Computed values

H-transfer step from adsorbed CHCHCCHCHO to the Ru(0001) surface, CHCHCCHCHO* → CCHCCHCHO* + H*
functional: rev-vdW-DF2
breaking C-H bond distance at the TS: 1.60 Å
absolute value of the transition-state imaginary frequency, frozen slab: 817 cm-1
Bader charge on the adsorbate in the transition state (net): -1.21 e
ZPVE correction to the forward barrier height: -0.09 eV